| compound | system | method | remark | E_B(Cu 2p3/2) (E_F = 0, calibrated to one experimental line) [eV] | Cu 2p3/2 CLS relative to the substrate component [eV] | Cu 2p3/2 initial-state shift vs. the substrate line [eV] | screening component of the substrate-referenced copper 2p3/2 binding-energy shift [eV] |
|---|---|---|---|---|---|---|---|
| bare Cu(110) slab | surface Cu atom (bonded to 11 Cu, and to Co of the adsorbate; 1.2 Å below the adsorbate-free surface's top heavy atom) beside the adsorbed product of the step CoCp(CO)2 → Co(C5H5)(CO)* + CO*, coverage 0.93 × 10¹⁴ cm⁻² | r²SCAN ΔSCF on r²SCAN+rVV10 geometries | its lab check passed, but had no case like this; the product may have lower forms | 932.69 | -0.11 | -0.18 | 0.07 |